Calculated properties

Nb (niobium metal) by LAK => density of electronic states g(E) within roughly 0.2 eV on either side of the Fermi level 1.522 states/eV per atom, average Fermi velocity 5.516 10⁵ m/s
Cr3As [Pm-3n] by SOGGA => density of electronic states g(E) within roughly 0.2 eV on either side of the Fermi level 0.779 states/eV per atom
WHfS2Te2 [P3m1, no. 156] by vdW-DF => density of electronic states g(E) within roughly 0.2 eV on either side of the Fermi level 0.246 states/eV per atom
Co3Ru [P4/mmm, no. 123], with the lattice vectors of MnCo3 by GGA-PBEsol (remark: doubtful) => density of electronic states g(E) within roughly 0.2 eV on either side of the Fermi level 1.428 states/eV per atom
Fe (iron) [Fm-3m, no. 225] by r²SCAN => density of electronic states g(E) within roughly 0.2 eV on either side of the Fermi level 0.797 states/eV per atom, average Fermi velocity 4.508 10⁵ m/s, spin polarisation of the electronic states near the Fermi level -66.70 %
FeNi7 [P-6m2] by GGA-PBEsol => density of electronic states g(E) within roughly 0.2 eV on either side of the Fermi level 1.412 states/eV per atom, spin polarisation of the electronic states near the Fermi level -75.45 %, maximum atom-resolved spin moment 2.796 μ_B
Mn6GaGe [P4/mmm] by TM => density of electronic states g(E) within roughly 0.2 eV on either side of the Fermi level 0.749 states/eV per atom, spin polarisation of the electronic states near the Fermi level -11.86 %, maximum atom-resolved spin moment 3.293 μ_B
In5AuSc [P4/mmm, no. 123], -1% uniaxial strain parallel to [001] by HLE17 => density of electronic states g(E) within roughly 0.2 eV on either side of the Fermi level 0.487 states/eV per atom
Sn2Au2CuAg [Immm, no. 71], +2% strain along the [100] axis, no transverse cell relaxation by AM05 => density of electronic states g(E) within roughly 0.2 eV on either side of the Fermi level 0.349 states/eV per atom, total energy per atom referenced to zero strain 2.887 meV per atom, longitudinal stress in uniaxial tension (+) or compression (−) 2.188 GPa
Mn2S3 [R-3c], at 4.5 GPa by LDA => density of electronic states g(E) within roughly 0.2 eV on either side of the Fermi level 0.696 states/eV per atom, maximum atom-resolved spin moment 1.755 μ_B
VMo2Se4Te2 [P3m1, no. 156] by r²SCAN+D3(BJ) => density of electronic states g(E) within roughly 0.2 eV on either side of the Fermi level 0.105 states/eV per atom, spin polarisation of the electronic states near the Fermi level -87.37 %, maximum atom-resolved spin moment 1.081 μ_B
Pb3Ag7 [C2/m, no. 12], at p = 2.5 GPa by HSE => density of electronic states g(E) within roughly 0.2 eV on either side of the Fermi level 0.274 states/eV per atom
CuAuPtSc [Pmmm, no. 47], (001) plane strained biaxially by +0.75% by PBEsol+SOC => density of electronic states g(E) within roughly 0.2 eV on either side of the Fermi level 0.692 states/eV per atom, average Fermi velocity 3.318 10⁵ m/s
V2Lu [P6/mmm, no. 191], with the lattice vectors of UV2 by MS-PBEl => density of electronic states g(E) within roughly 0.2 eV on either side of the Fermi level 1.173 states/eV per atom, average Fermi velocity 2.701 10⁵ m/s
ScGe2GaTe5 [P3m1, no. 156] by optPBE-vdW => density of electronic states g(E) within roughly 0.2 eV on either side of the Fermi level 0.422 states/eV per atom
HfGa2ZnO6 [P-6m2, no. 187] by GGA-PBEsol => density of electronic states g(E) within roughly 0.2 eV on either side of the Fermi level 0.111 states/eV per atom